Calculations on LiMnSi2O6 (C2/c, No. 15) with r2SCAN+U+rVV10 yield a mass density of 3.43 g/cm³ and an energy relative to competing phases of 17 meV/atom.
Calculations on LiNbO3-type LiOsO3 (R3c) with DFT-r2SCAN yield a mass density of 8.33 g/cm³, an energy relative to competing phases of -35 meV/atom and an atomization energy per atom of 5.16 eV per atom.
With r2SCAN+rVV10, we obtain for TaNb4MoSn2 (P-4m2, No. 115) a mass density of 10.18 g/cm³, an atomization energy per atom of 6.27 eV per atom and a N(E_F) of 1.05 per eV per atom.
With r2SCAN+rVV10, we obtain for AuIn3Sb2Te2 (P-4m2, No. 115) a mass density of 6.39 g/cm³, an energy relative to competing phases of 71 meV/atom, an atomization energy per atom of 3.01 eV per atom and a N(E_F) of 0.00 per eV per atom.
Calculations on Rb2ReOF4 (Cmcm, No. 63) with DFT-r2SCAN yield a mass density of 4.90 g/cm³, an energy relative to competing phases of 18 meV/atom and an atomization energy per atom of 4.50 eV per atom.
Calculations on Hf(OH)N (Pnma, No. 62) with r2SCAN+D4 yield a mass density of 8.35 g/cm³.
Calculations on Sr4GeAs4 (P-43n, No. 218) with DFT-r2SCAN yield a mass density of 4.53 g/cm³, an energy relative to competing phases of -33 meV/atom and an atomization energy per atom of 3.69 eV per atom.
Calculations on Si2BON3 (R-3c, No. 167) with DFT-r2SCAN yield a mass density of 2.48 g/cm³, an energy relative to competing phases of 42 meV/atom and an atomization energy per atom of 6.34 eV per atom.